Computed values

[r2SCAN+U] TlU3O9 (space group Cmmm): electron effective mass me* along the a direction = 16 mₑ, electron effective mass along the c axis = 21 mₑ